Simulation summary

Compound & Case & Theory & Shortest W-O bond distance [Å] & d_max(W–O) [Å] \\
\hline
clean m-WO3(001) & surface W atom (bonded to 5 O; 2.4 Å below the surface's top heavy atom; one of 4 alike) & r2SCAN+rVV10 & 1.73 & 1.91 \\